Simulation summary

## gaseous SiF3(OiPr), name: trifluoro(isopropoxy)silane
ωB97M-V//ωB97X-D3(BJ) results
remark: not checked against measurements; the ion is at best metastable; a dipole-bound anion wouldn't show in this basis
adiabatic electron affinity: -0.72 eV